Computed values

Cl8 K2 Pb1 Pu1 in Pmmm
functional: r²SCAN+rVV10 shifted to the HSE06 gap
n_∞: 1.96
electronic dielectric constant: 3.83
index of refraction n for 589 nm light: 2.11
optical birefringence (λ → ∞): 0.076
optical anisotropy Δn (589 nm): 0.068
photon energy at which the direct absorption coefficient reaches 1 μm⁻¹: 1.62 eV

Br8 Ca1 Sn3 in R-3m
functional: r²SCAN+rVV10 shifted to the HSE06 gap
n_∞: 2.18
electronic dielectric constant: 4.77
index of refraction n for 589 nm light: 2.30
optical birefringence (λ → ∞): 0.089
optical anisotropy Δn (589 nm): 0.097
Abbe number: 13